When orthorhombic AlSiCN [No. 31] (temperature: 300) is calculated with r2SCAN+rVV10, the maximum directional lattice thermal conductivity at 300 K from the Boltzmann transport equation with r2SCAN is 303.07 W/mK, the isotropic average of the lattice thermal conductivity tensor at 300 K without isotopic disorder (phonon Boltzmann equation, r2SCAN meta-GGA) is 269.38 W/mK, the four-phonon scattering fraction for heat-carrying modes at 300 K from the Boltzmann transport equation with r2SCAN is 1.6 %, the cutoff MFP giving half of the total lattice thermal conductivity at 300 K by the BTE with the r2SCAN meta-GGA is 455.3 nm, the κL along a at 300 K (BTE, r2SCAN) is 303.07 W/mK and the lattice thermal conductivity along the b axis at 300 K (BTE, r2SCAN) is 243.50 W/mK.

We ran r2SCAN+rVV10 on rhombohedral Al2CS [No. 166] (temperature: 300) and found that its maximum directional lattice thermal conductivity at 300 K from the Boltzmann transport equation with r2SCAN is 99.25 W/mK, its isotropic average of the lattice thermal conductivity tensor at 300 K without isotopic disorder (phonon Boltzmann equation, r2SCAN meta-GGA) is 68.72 W/mK, its four-phonon scattering fraction for heat-carrying modes at 300 K from the Boltzmann transport equation with r2SCAN is 3.6 %, its cutoff MFP giving half of the total lattice thermal conductivity at 300 K by the BTE with the r2SCAN meta-GGA is 260.3 nm, its κL along a at 300 K (BTE, r2SCAN) is 99.25 W/mK and its lattice thermal conductivity along the b axis at 300 K (BTE, r2SCAN) is 99.25 W/mK.

When tetragonal CuBe2GaTe4 [No. 82] (temperature: 300) is calculated with r2SCAN+rVV10, the maximum directional lattice thermal conductivity at 300 K from the Boltzmann transport equation with r2SCAN is 19.43 W/mK, the isotropic average of the lattice thermal conductivity tensor at 300 K without isotopic disorder (phonon Boltzmann equation, r2SCAN meta-GGA) is 19.71 W/mK, the four-phonon scattering fraction for heat-carrying modes at 300 K from the Boltzmann transport equation with r2SCAN is 9.6 %, the cutoff MFP giving half of the total lattice thermal conductivity at 300 K by the BTE with the r2SCAN meta-GGA is 236.1 nm, the κL along a at 300 K (BTE, r2SCAN) is 19.43 W/mK and the lattice thermal conductivity along the b axis at 300 K (BTE, r2SCAN) is 19.43 W/mK.

When orthorhombic MgSnN2 is calculated with r2SCAN+rVV10, the maximum directional lattice thermal conductivity at 300 K from the Boltzmann transport equation with r2SCAN is 48.20 W/mK.

When HgZn2Te3 [Cc] is calculated with r2SCAN+rVV10, the maximum directional lattice thermal conductivity at 300 K from the Boltzmann transport equation with r2SCAN is 1.86 W/mK.

When Ba3ZnTa2O9 [P-3m1] is calculated with r²SCAN, the maximum directional lattice thermal conductivity at 300 K from the Boltzmann transport equation with r2SCAN is 5.03 W/mK.

When orthorhombic CaSeO3 [No. 62] is calculated with r²SCAN, the maximum directional lattice thermal conductivity at 300 K from the Boltzmann transport equation with r2SCAN is 5.24 W/mK.

We ran r²SCAN on hexagonal Mg3SiO5 [No. 186] and found that its maximum directional lattice thermal conductivity at 300 K from the Boltzmann transport equation with r2SCAN is 2.18 W/mK.

We ran r2SCAN+rVV10 on tetragonal Ga4SnSb2Se [No. 82] (temperature: 300) and found that its maximum directional lattice thermal conductivity at 300 K from the Boltzmann transport equation with r2SCAN is 9.07 W/mK, its isotropic average of the lattice thermal conductivity tensor at 300 K without isotopic disorder (phonon Boltzmann equation, r2SCAN meta-GGA) is 8.82 W/mK, its four-phonon scattering fraction for heat-carrying modes at 300 K from the Boltzmann transport equation with r2SCAN is 11.0 %, its cutoff MFP giving half of the total lattice thermal conductivity at 300 K by the BTE with the r2SCAN meta-GGA is 102.3 nm, its κL along a at 300 K (BTE, r2SCAN) is 9.07 W/mK and its lattice thermal conductivity along the b axis at 300 K (BTE, r2SCAN) is 9.07 W/mK.

When tetragonal ordered Mg0.4Cd0.2Zn0.4Se [No. 119] is calculated with r²SCAN, the maximum directional lattice thermal conductivity at 300 K from the Boltzmann transport equation with r2SCAN is 8.47 W/mK.

We ran r2SCAN+rVV10 on Sr3SbBr3 [Pm-3m] and found that its maximum directional lattice thermal conductivity at 300 K from the Boltzmann transport equation with r2SCAN is 1.99 W/mK.

We ran r²SCAN on hexagonal LiBC [No. 194] and found that its maximum directional lattice thermal conductivity at 300 K from the Boltzmann transport equation with r2SCAN is 129.39 W/mK.

We ran r²SCAN on CaMg2F6 [P-31m] (temperature: 300) and found that its maximum directional lattice thermal conductivity at 300 K from the Boltzmann transport equation with r2SCAN is 9.56 W/mK, its isotropic average of the lattice thermal conductivity tensor at 300 K without isotopic disorder (phonon Boltzmann equation, r2SCAN meta-GGA) is 8.54 W/mK, its four-phonon scattering fraction for heat-carrying modes at 300 K from the Boltzmann transport equation with r2SCAN is 6.9 %, its cutoff MFP giving half of the total lattice thermal conductivity at 300 K by the BTE with the r2SCAN meta-GGA is 20.0 nm, its κL along a at 300 K (BTE, r2SCAN) is 9.56 W/mK and its lattice thermal conductivity along the b axis at 300 K (BTE, r2SCAN) is 9.56 W/mK.

We ran r²SCAN on orthorhombic ordered Mg0.8Cd0.2Se [No. 36] (temperature: 300) and found that its maximum directional lattice thermal conductivity at 300 K from the Boltzmann transport equation with r2SCAN is 7.91 W/mK, its isotropic average of the lattice thermal conductivity tensor at 300 K without isotopic disorder (phonon Boltzmann equation, r2SCAN meta-GGA) is 6.41 W/mK, its four-phonon scattering fraction for heat-carrying modes at 300 K from the Boltzmann transport equation with r2SCAN is 14.9 %, its cutoff MFP giving half of the total lattice thermal conductivity at 300 K by the BTE with the r2SCAN meta-GGA is 110.6 nm, its κL along a at 300 K (BTE, r2SCAN) is 4.89 W/mK and its lattice thermal conductivity along the b axis at 300 K (BTE, r2SCAN) is 5.71 W/mK.

We ran r²SCAN on Ag2Al2TeS3 [C2] and found that its maximum directional lattice thermal conductivity at 300 K from the Boltzmann transport equation with r2SCAN is 0.85 W/mK.

We ran r²SCAN on wurtzite-stannite Cu2ZnSiS4 and found that its maximum directional lattice thermal conductivity at 300 K from the Boltzmann transport equation with r2SCAN is 8.38 W/mK.

When orthorhombic RbAlF4 [No. 59] is calculated with r²SCAN, the maximum directional lattice thermal conductivity at 300 K from the Boltzmann transport equation with r2SCAN is 4.00 W/mK.

We ran r²SCAN on half-Heusler ScNiSb and found that its maximum directional lattice thermal conductivity at 300 K from the Boltzmann transport equation with r2SCAN is 14.38 W/mK.

We ran r²SCAN on tetragonal ordered Mg0.25Hg0.5Cd0.25Te [No. 121] and found that its maximum directional lattice thermal conductivity at 300 K from the Boltzmann transport equation with r2SCAN is 0.90 W/mK.

We ran r²SCAN on orthorhombic Zn2AlO2N [No. 36] and found that its maximum directional lattice thermal conductivity at 300 K from the Boltzmann transport equation with r2SCAN is 26.60 W/mK.

When tetragonal BeCdGe2As4 [No. 82] is calculated with r²SCAN, the maximum directional lattice thermal conductivity at 300 K from the Boltzmann transport equation with r2SCAN is 15.18 W/mK.

We ran r²SCAN on defect chalcopyrite ZnGa2S4 [I-4] and found that its maximum directional lattice thermal conductivity at 300 K from the Boltzmann transport equation with r2SCAN is 18.26 W/mK.

We ran r2SCAN+D4 on trigonal La2RhBr2 [No. 164] (temperature: 300) (remark: without scattering by electrons; metallic, and in good metals electrons carry most of the heat; the lattice part leaves out scattering by electrons, so may be too high) and found that its maximum directional lattice thermal conductivity at 300 K from the Boltzmann transport equation with r2SCAN is 1.80 W/mK, its isotropic average of the lattice thermal conductivity tensor at 300 K without isotopic disorder (phonon Boltzmann equation, r2SCAN meta-GGA) is 1.34 W/mK, its κL along a at 300 K (BTE, r2SCAN) is 1.80 W/mK, its lattice thermal conductivity along the b axis at 300 K (BTE, r2SCAN) is 1.80 W/mK and its lattice thermal conductivity along [001] at 300 K obtained by solving the BTE with r2SCAN force constants is 0.41 W/mK.

We ran r²SCAN on monoclinic Sr3W2O9 [No. 15] and found that its maximum directional lattice thermal conductivity at 300 K from the Boltzmann transport equation with r2SCAN is 2.04 W/mK.

When Li3As [P63/mmc] is calculated with r²SCAN, the maximum directional lattice thermal conductivity at 300 K from the Boltzmann transport equation with r2SCAN is 3.35 W/mK.

We ran r²SCAN on Cs2Ti2O5 [C2/m] and found that its maximum directional lattice thermal conductivity at 300 K from the Boltzmann transport equation with r2SCAN is 3.44 W/mK.

We ran r²SCAN on tetragonal Cd2AsI [No. 122] (temperature: 300) and found that its maximum directional lattice thermal conductivity at 300 K from the Boltzmann transport equation with r2SCAN is 0.62 W/mK, its isotropic average of the lattice thermal conductivity tensor at 300 K without isotopic disorder (phonon Boltzmann equation, r2SCAN meta-GGA) is 0.60 W/mK, its four-phonon scattering fraction for heat-carrying modes at 300 K from the Boltzmann transport equation with r2SCAN is 34.0 %, its cutoff MFP giving half of the total lattice thermal conductivity at 300 K by the BTE with the r2SCAN meta-GGA is 19.9 nm, its κL along a at 300 K (BTE, r2SCAN) is 0.59 W/mK and its lattice thermal conductivity along the b axis at 300 K (BTE, r2SCAN) is 0.59 W/mK.

We ran r2SCAN+rVV10 on wurtz-stannite Li2CdSnS4 and found that its maximum directional lattice thermal conductivity at 300 K from the Boltzmann transport equation with r2SCAN is 7.48 W/mK.

We ran r2SCAN+rVV10 on tetragonal ordered AgIn0.5Al0.5Te2 [No. 82] and found that its maximum directional lattice thermal conductivity at 300 K from the Boltzmann transport equation with r2SCAN is 1.48 W/mK.

When orthorhombic BaMgF4 [No. 36] is calculated with r²SCAN, the maximum directional lattice thermal conductivity at 300 K from the Boltzmann transport equation with r2SCAN is 1.98 W/mK and the r2SCAN gain in phonon thermal conductivity at 300 K with all elements monoisotopic is 0.21 %.

We ran r²SCAN on tetragonal Ag2MgSiTe4 [No. 121] and found that its maximum directional lattice thermal conductivity at 300 K from the Boltzmann transport equation with r2SCAN is 1.32 W/mK.

We ran r²SCAN on triclinic Hg2Mo2O7 [No. 2] and found that its maximum directional lattice thermal conductivity at 300 K from the Boltzmann transport equation with r2SCAN is 3.41 W/mK.